First-principles data

We ran SCAN+rVV10 on V_N^{×} (next to 4 Hf and 2 Sc) in ScHf3N4 (space group Pm-3m) (32-atom cell, chemical potentials of the pure elements) (remark: doubtful: it includes the strain energy of another functional's geometry) and found that its energy of formation is 4.50 eV.